Calculated properties

Si(111) covered with adsorbed hydrogen, reaction AsH3(g) + H* → AsH2* + H2(g) (exchange with a surface group; the two bonds swap partners) at a surface Si atom, A_cell = 1.15 nm²; HSE06-D3(BJ)//r2SCAN+rVV10 with a ωB97M-V cluster correction (remark: not checked against measurements); energy barrier relative to the adsorbed reactants 2.31 eV; energy of the transition state with respect to the infinitely separated reactants 2.11 eV; reverse barrier from the adsorbed products 2.61 eV; overall E_a (max. rise from any state to a later state, incl. desorption) 2.31 eV
hydroxylated monoclinic HfO2(-111), with 2.3 terminal OH and 2.3 bridging OH per nm², reaction O-H* + Hf(NMe2)4 → O-Hf(NMe2)3* + HNMe2 (Hf(NMe2)4 = tetrakis(dimethylamido)hafnium), 1.31 nm² cell; rev-vdW-DF2//r2SCAN+rVV10 (remark: r2SCAN+rVV10 missed its lab check on barriers); activation energy from the adsorbed state 0.30 eV; apparent activation energy relative to the separated reactants -2.11 eV
NH2/NH-terminated amorphous Si3N4 (4.3 NH2/nm², 4.3 NH/nm²), reaction [C2H3O2]* + Mo(NtBu)2(NMe2)2 → NMe2* + [C2H3O2]Mo(NtBu)2(NMe2) (Mo(NtBu)2(NMe2)2 = bis(tert-butylimido)bis(dimethylamido)molybdenum) at a full inhibitor layer of acetic acid (bound by AcOH + NH2* → C2H3O2* + NH3; 4.3 per nm²), in-plane cell area 1.16 nm²; r2SCAN+rVV10 (remark: not checked against measurements; an unconfirmed saddle; crowded by its periodic images; its edge-sharing tetrahedra may be unusually reactive; one patch of a glass that a learned potential made; other bonds change too; the slab has a lower form); activation energy from the adsorbed state 2.30 eV
amorphous SiO2 slab terminated with OH at an areal density of 4.1 nm⁻², etch step (*O)3SiF + H2O(g) + H2O(g) → (*O)2SiF(OH) + *OH + H2O(g) (H2O breaking the Si-O back bond, with a second H2O as the proton's relay), central Si with r(Si–F) = 1.58 Å and r(Si–O) = 1.60, 1.61, 1.63 Å before reaction, scissile bond 1.61 Å, A_cell = 1.45 nm²; HSE06-D3(BJ)//r2SCAN+rVV10 with a ωB97M-V cluster correction (remark: r2SCAN+rVV10 missed its lab check on barriers; a higher saddle may lie on the way; one patch of a glass that a learned potential made; one site of one small amorphous model; other bonds change too; the reference surface relaxed to a lower form; the surface is metastable, as it has a lower form); activation barrier relative to the adsorbed reactants 0.95 eV; E_TS (relative to separated reactants) -0.18 eV; reverse barrier from the adsorbed products 1.61 eV
amorphous InGaZnO4 with an areal OH density of 6.9 groups/nm², reaction O-H* + Hf(NMe2)4 → O-Hf(NMe2)3* + HNMe2 (first ligand exchange), in-plane supercell area 1.16 nm²; r2SCAN+rVV10 (remark: this method missed its lab check on barriers; a barrierless path may exist; a higher saddle may lie on the way; a lower path may exist; a more strongly bound state lies off this path; one patch of a glass that a learned potential made); activation barrier relative to the adsorbed state 0.71 eV
clean W(110), reaction Mo(C6H6)2 → Mo(C6H6)* + C6H6* at a full inhibitor layer of acetic acid (bound by AcOH → C2H3O2* + ½ H2; 7.4 per nm²), less one molecule per cell,, in-plane cell area 1.48 nm²; r2SCAN+rVV10 (remark: not checked against measurements; a lower path may exist; a surface atom is drawn up, over an unknown barrier; from a constrained structure, not a true saddle; the inhibitors move aside, over an unknown barrier); activation energy from the adsorbed state 8.90 eV
bare Ru(0001), reaction CF3COOH → O2CCF3* + H*, 1.01 nm² cell; optB88-vdW//r2SCAN+rVV10 (remark: r2SCAN+rVV10 missed its lab check on barriers); activation energy from the adsorbed state 0.53 eV; apparent activation energy relative to the separated reactants -0.59 eV
fluorinated β-Ga2O3(010), with 11.6 F per nm², ligand transfer F* + Al(CH3)3 → CH3* + AlF(CH3)2, which hands CH3 to a top Ga atom (originally bonded to 3 F and 2 O), 1.37 nm² cell; HSE06-D3(BJ)//r2SCAN+rVV10 (remark: r2SCAN+rVV10 missed its lab check on barriers; a ligand has nearly transferred in the adsorbed state; the saddle may be that of another motion; the surface is metastable, as it has a lower form); activation barrier relative to the adsorbed state 0.24 eV
H-covered GaN(0001)-2×2 with N adatoms, reaction GaCl3(g) + H* → GaCl2* + HCl(g) (exchange with a surface group; the molecule's Cl atom bonds to the surface group's H atom, and the rest of the molecule stays on the surface) at a surface N adatom, 1.05 nm² cell; HSE06-D3(BJ)//r2SCAN+rVV10 (remark: not checked against measurements; the saddle may be that of another motion); activation barrier relative to the adsorbed state 3.36 eV; TS energy vs. separated reactants -0.21 eV; reverse barrier from the adsorbed products 0.00 eV; effective energy barrier including the desorption step (largest climb from any state to any later state) 3.86 eV
hydroxylated wurtzite ZnO(0001), with 5.6 bridging OH per nm², etch step *Zn + *OH + HCl(g) → *Zn-Cl + H2O(g) (HCl turning OH into H2O), 1.08 nm² slab cell; r2SCAN+rVV10 (remark: not checked against measurements; no saddle was found; the polar slab has an unscreened field); barrier height measured from the initial state of the reaction path 0.00 eV; overall activation barrier including product desorption (maximum energy increase from any state to a subsequent one) 1.10 eV
bare TiN(100) slab, reaction Hf(NMe2)4 → C8H23HfN4* + H* (by C-H scission, with the H going to the surface's N; Hf(NMe2)4 = tetrakis(dimethylamido)hafnium), in-plane cell area 1.16 nm²; r2SCAN+rVV10 (remark: this method missed its lab check on barriers; crowded by its periodic images); activation energy from the adsorbed state 1.31 eV; apparent activation energy relative to the separated reactants -1.73 eV
otherwise H-covered 4H-SiC(0001), reaction GeH4(g) → GeH3* + H* (dissociative adsorption) at two neighbouring top atoms (bare Si and bare Si), in-plane supercell area 0.98 nm²; r2SCAN+rVV10 (remark: this method missed its lab check on barriers; a higher saddle may lie on the way; a spin crossing wasn't calculated; no saddle was found); forward barrier from the beginning of the reaction path 0.00 eV
adsorbate-free, SrO-terminated (001) slab of tetragonal SrTiO3, etch step *Sr + *OH + HBr(g) → *Sr-Br + H2O(g) (HBr turning OH into H2O, with its Br going to Sr; once the site has reacted with 1 HBr), 1.21 nm² slab cell; HSE06-D3(BJ)//r2SCAN+rVV10 (remark: not checked against measurements; a barrierless path may exist; a higher saddle may lie on the way; no saddle was found); barrier height measured from the initial state of the reaction path 1.07 eV
clean AlN(0001)-2×2 with Al adatoms, reaction H2(g) → H* + H* (dissociative adsorption; H goes to the Al rest atom and H to the Al adatom) at an adatom and the nearest rest atom (bare Al and bare Al), 1.00 nm² cell; RPBE//r2SCAN+rVV10 (remark: r2SCAN+rVV10 missed its lab check on barriers); energy barrier relative to the adsorbed reactants 0.10 eV; energy of the transition state with respect to the infinitely separated reactants 0.08 eV; E_a (reverse) 1.16 eV
(100)-(2×1) Si0.5Ge0.5 with one F on each dimer atom, etch step (*Ge)2(*SiF)GeF → the surface without it + GeF2(g) (GeF2 leaving, with its neighbour's F), 1.22 nm² slab cell; r2SCAN+rVV10 (remark: this method missed its lab check on barriers; for the first to leave a perfect terrace; one random arrangement of the alloy); activation energy barrier 4.01 eV; E_a,rev (from an intermediate) 0.77 eV; overall activation barrier including product desorption (maximum energy increase from any state to a subsequent one) 4.56 eV
(110) face of rutile TiO2 without adsorbates, etch step Cl2(g) → Cl (on 1 O) + Cl (on 1 Ti) (Cl2 breaking its Cl-Cl bond), 1.15 nm² slab cell; ωB97M-V//r2SCAN+rVV10 (remark: not checked against measurements; sensitive to the slab's thickness); activation barrier relative to the adsorbed state 1.19 eV; E_TS relative to the separated reactants 0.61 eV; E_b,rev 1.32 eV; maximum energy climb along the reaction path, from any state to a later one 1.19 eV
Cu2O(100) with 5.6 bridging OH per nm² (a model of copper's native oxide), reaction MoCl5 → MoCl4* + Cl*, 1.43 nm² cell; optB88-vdW//r2SCAN+rVV10 (remark: r2SCAN+rVV10 missed its lab check on barriers; a lower path may exist; a spin crossing wasn't calculated; an electron probably moves on adsorption; includes a rearrangement of the surface); activation energy from the adsorbed state 0.44 eV
a-Al2O3 slab with 7.2 surface OH per nm², reaction O-H* + Ru(C6H6)(chd) → O-Ru(chd)(C6H6·H)* (Ru(C6H6)(chd) = (benzene)(1,3-cyclohexadiene)ruthenium), in-plane cell area 1.11 nm²; r2SCAN+rVV10 (remark: this method missed its lab check on barriers; a lower path may exist; includes a surface proton's move; one patch of a glass that a learned potential made; the slab has a lower form); activation energy from the adsorbed state 1.98 eV
bare GaAs(110) surface, reaction N (adatom) + As (top layer) → N (top layer) + As (adatom) (an adatom's exchange into the top layer), in-plane supercell area 1.35 nm²; HSE06-D3(BJ)//r2SCAN+rVV10 (remark: not checked against measurements); activation energy referenced to an intermediate 1.47 eV; energy barrier of the reverse step 1.57 eV
HfF4(100), ligand transfer F* + HCl → Cl* + HF, which hands Cl to a top Hf atom (originally bonded to 6 F), 1.52 nm² cell; RPBE//r2SCAN+rVV10 (remark: r2SCAN+rVV10 missed its lab check on barriers); activation barrier relative to the adsorbed state 0.36 eV; E_TS relative to the separated reactants 0.51 eV; reverse barrier from the adsorbed products 0.08 eV; overall activation barrier including product desorption (maximum energy increase from any state to a subsequent one) 0.51 eV